rhombohedral Bi3IrSi4Te12 (R3, #146) was studied in HSE06, where its calculated E_gap equals 1.27 eV.
Within r2SCAN0, scheelite-type HfO4Si is found to have a calculated E_gap of 7.94 eV. Experiment gives HfO4Si (amorphous) a band gap of 6.0 eV.
Within HSE06, BaWS4 (Pnma) is found to have a calculated E_gap of 2.18 eV.
Within HSE06, tetragonal ordered ZnSn0.5Si0.5P2 (I-4, #82) is found to have a calculated E_gap of 1.95 eV.
orthorhombic Mg5Mn2O8 (Immm, #71) was studied in r2SCAN+U, where its calculated E_gap equals 1.16 eV.
Within r2SCAN, tetragonal In7Sc5Sn8 (P4/m, #83) is found to have a calculated E_gap of 0.00 eV.
Within HSE06, monoclinic BeInN3Si (Cc, #9) is found to have a calculated E_gap of 3.76 eV.
triclinic Se12Te17 (P1, #1) was studied in r2SCAN+rVV10, where its calculated E_gap equals 0.67 eV.